Calculated properties

Task: estimate the optB88-vdW//r2SCAN+rVV10 result for the reaction HfCpCl3 → Hf(C5H5)Cl2* + Cl* (HfCpCl3 = trichloro(cyclopentadienyl)hafnium) at a full inhibitor layer of acetylacetone (enol) (bound by Hacac → C5H7O2* + ½ H2; 2.7 per nm²), less one molecule per cell, on bare W(110) surface (1.48 nm² cell) (remark: not checked against measurements).
Answer: transition-state energy (relative to the separated reactants) -1.81 eV, activation barrier (from the adsorbed state) 0.33 eV and reaction energy (from the separated reactants to the adsorbed products) -1.96 eV

Q: What does RPBE give for coherently strained Pd on Pt(100) (remark: the same calculation in r2SCAN+rVV10 missed its lab check on wetting; this method wrongly makes the bulk metal magnetic)?
A: The energy per atom to add monolayer 1 from the unstrained bulk metal (negative if it wets) is -0.20 eV, the energy per atom to add monolayer 2 from the unstrained bulk metal is -0.01 eV, the energy per atom to add monolayer 3 from the unstrained bulk metal is 0.02 eV and the change in surface energy from the first monolayer, against the bulk metal is -0.40 J/m².

Q: What does r2SCAN give for Cu on the B site in NbB2 [P6/mmm, no. 191] (remark: not checked against measurements; the ideal crystal is unstable in this method)?
A: The solution energy (against bulk Cu and bulk B) is 1.27 eV.

Q: What does HSE06-D3(BJ)//r2SCAN+rVV10 give for the reaction O-H* + MoO2Br2 → O-MoO2Br* + HBr at a full inhibitor layer of acetylacetone (enol) (bound by Hacac + OH* → C5H7O2* + H2O; 3.6 per nm²), less one molecule per cell, on amorphous Al2O3 with 7.2 OH per nm² (1.11 nm² cell) (remark: not checked against measurements; one patch of a glass that a learned potential made; the slab has a lower form)?
A: The reaction energy (from the separated reactants to the adsorbed products) is -0.89 eV and the reaction energy (from the separated reactants to the separated products) is -0.83 eV.

Q: What does r2SCAN-D4//ωB97X-D3(BJ) give for the gas-phase DI channel e⁻ + InClBr2 → 2e⁻ + InClBr⁺ + Br (remark: not checked against measurements)?
A: The thermochemical threshold energy at 0 K is 11.21 eV.

Task: estimate the rev-vdW-DF2 result for the surface reaction Rh(CH2CHCH2)(CO)2(ads) + H(ads) → Rh(CO)2(ads) + CH3CHCH2(ads) on the Si-terminated (011) surface of MnP-type RhSi (lattice parameters b < a < c) (remark: this method missed its lab check; only an estimate, as no saddle converged).
Answer: activation barrier from the separately adsorbed reactants 0.38 eV

Q: What does r2SCAN+rVV10 give for a slab model of the orthorhombic Pca21 Hf0.5Zr0.5O2 (011) surface (free-standing, 8 cation layers) (polar axis c, Hf and Zr in alternate planes, 1×2 cell, with 1 × (OH⁻ added on the positive face and H⁺ added on the negative face) per 75 Å² cell) (remark: not checked against measurements)?
A: The energy of the crystal that it was cut from relative to the bulk monoclinic (P21/c) phase is 38.7 meV per cation.

Task: estimate the RPBE//rev-vdW-DF2 result for CH3NH2 on the Al-terminated (110) surface of Al3Ta (remark: the same calculation in rev-vdW-DF2 missed its lab check).
Answer: adsorption energy (negative if bound) -0.61 eV and formation energy (against CH4(g), NH3(g) and H2(g)) 0.55 eV

Task: estimate the r2SCAN result for wurtzite AlN with C and O substituting for 2.08% and 2.08% of the anions, respectively (stress-free, Al48CN46O cell, single domain) (remark: not checked against measurements).
Answer: elastic constant C11 404 GPa, elastic constant C12 139 GPa, elastic constant C13 102 GPa, elastic constant C33 361 GPa and elastic constant C44 122 GPa

Task: estimate the transition-state theory on rev-vdW-DF2//r2SCAN+rVV10 result for the reaction Hf(NMe2)4 → Hf(NMe2)3* + NMe2* (Hf(NMe2)4 = tetrakis(dimethylamido)hafnium) at a full inhibitor layer of aniline (bound by aniline + OH* → C6H6N* + H2O; 2.7 per nm²) on a-MoO3 with 4.1 OH/nm² (Mo native oxide model) (1.46 nm² cell, gas at 10 Pa) (remark: not checked against measurements; a structure isn't fully relaxed; from a constrained structure, not a true saddle; its electronic state is in doubt; one patch of a glass that a learned potential made; the product can fall back, so it assumes a further step that takes 1 s; with estimated vibrations).
Answer: log10 of the net rate per site in s⁻¹, ignoring competing reactions (150 °C) -1.4, log10 of the net rate per site in s⁻¹, ignoring competing reactions (250 °C) -3.9 and log10 of the net rate per site in s⁻¹, ignoring competing reactions (350 °C) -5.9

Q: What does RPBE//r2SCAN+rVV10 give for the reaction AlCl2* + F* → Al vacancy + AlFCl2(g) at a top Al atom (originally bonded to 4 F and 2 O) on amorphous AlOF (in a rebuilt form of the surface, 1.39 nm² cell) (remark: not checked against measurements; a state may be metastable; one site of one small amorphous model)?
A: The desorption energy of the etch product is 2.42 eV.

Task: estimate the LDA result for an antiparallel bilayer of boron phosphide on WS2 in AbA Cb stacking (sites lettered from the bottom, anions in capitals, strained to a common lattice) (remark: not checked against measurements).
Answer: valence band maximum relative to the vacuum above -5.300 eV and conduction band minimum relative to the vacuum above -4.543 eV